Simulation summary

## titanium at the Σ19 (116)[1-10] symmetric tilt boundary of body-centered cubic Mo, one impurity atom per 0.61 nm²
PBEsol results
remark: the same calculation in r2SCAN missed its lab check
E_seg at the most favorable segregation site, relative to a substitutional site in bulk Mo (negative if bound): -0.09 eV